DFT results

trigonal BiCuNpO6 [#163] by r²SCAN => theoretical min. direct gap 0.63 eV, theoretical SOC-corrected band gap 0.34 eV
cubic INa6O5Sb [#216] by HSE => theoretical min. direct gap 2.96 eV, theoretical SOC-corrected band gap 2.90 eV, theoretical minimum vertical band gap in the presence of SOC 2.93 eV
FrZnMnF6 [Imma] by r2SCAN+U => theoretical min. direct gap 1.74 eV, theoretical SOC-corrected band gap 1.74 eV
monoclinic Cl2Mn4O7SiTe [#11] by HSE => theoretical min. direct gap 3.75 eV, theoretical SOC-corrected band gap 3.71 eV
monoclinic Bi3Mo2O12Sc [#15] by r²SCAN => theoretical min. direct gap 3.13 eV, theoretical SOC-corrected band gap 2.97 eV
tetragonal lanthanum oxide chloride [#129] by HSE => theoretical min. direct gap 5.70 eV, theoretical SOC-corrected band gap 5.66 eV
LT-zirconium(IV) molybdate by HSE => theoretical min. direct gap 4.78 eV, theoretical SOC-corrected band gap 4.63 eV
trigonal CaBr2·6H2O [#150] by HSE => theoretical min. direct gap 5.37 eV, theoretical SOC-corrected band gap 5.33 eV